Computed values

- ordered CdSnSb1.5P0.5 (space group C2, monoclinic): r2SCAN+rVV10 density 5.59 g/cm³, energy above competing phases 17 meV/atom, cohesive energy 2.73 eV/atom
- Ag3Au2Sn (013) (space group Fddd, orthorhombic): DFT-r2SCAN work function 4.63 eV
- ZrReSi (space group P-62m): DFT-r2SCAN shear modulus 139 GPa, Young's modulus 345 GPa
- Ta4NiAl (221) (space group P4/mcc, tetragonal), spin polarisation off: DFT-r2SCAN surface energy 2.77 J/m²
- Mg2VO3 (space group C2/m, monoclinic): r2SCAN+U largest atomic moment 2.19 μB, magnetisation 0.00 T, lead of parallel spins over the best other order -202 meV per magnetic atom
- Ti4AlC2 (space group Cmcm, orthorhombic): DFT-PBEsol calculated band gap 0.00 eV
- cementite-type Fe3B (021): DFT-r2SCAN surface energy 2.74 J/m²
- Ce5Ti2O12 (space group C2/m, monoclinic): Boltzmann equation in r2SCAN (remark: without scattering by electrons or spins; metallic, and in good metals electrons carry most of the heat; the lattice part leaves out scattering by electrons, so may be too high) ratio of the lattice thermal conductivity in r2SCAN at 300 K in the best direction to that in the worst 1.28, lattice thermal conductivity in r2SCAN at 300 K in the worst direction 4.18 W/(m K), mean lattice thermal conductivity at 300 K by the Boltzmann equation in r2SCAN 4.75 W/(m K)
- LuTiTaO6 (space group P21/c, monoclinic): PBE0 formation energy -3.32 eV per atom
- Zr3SnO8 (space group P1, triclinic): r2SCAN, of the electrons alone, at long wavelengths birefringence 0.096, refractive index 2.167
- Ba5Bi2O2 (space group P4/mmm): DFT-r2SCAN bulk modulus 38 GPa
- Sr2Ni (201) (space group C2/m, monoclinic): DFT-r2SCAN surface energy 0.40 J/m²
- In2Te3 (001) (space group Cc, monoclinic): r2SCAN+rVV10 surface energy 0.56 J/m²
- TlY5Te4 (space group I4/m, tetragonal): DFT-PBEsol resistivity at 300 K of a square wire 8 nm wide 52.4 μΩ cm
- KNdGeS4 (space group P21, monoclinic): r2SCAN+rVV10 volume 25.7 Å³ per atom
- Ta5W4 (space group I4/mmm), (001) surface: DFT-r2SCAN surface energy 2.93 J/m²